{"formula": "Co substituting for Al at the Σ5 (210)[001] symmetric tilt grain boundary in CsCl-type RuAl", "case": "2.51 solute atoms per nm²", "xc": "DFT (r2SCAN)", "d_min(Co-Ru) [angstrom]": 2.53, "d_min(Co-Al) [angstrom]": 2.70, "shortest Co–Co interatomic distance [angstrom]": 2.98, "expansion normal to the boundary relative to the clean boundary [angstrom]": 0.00}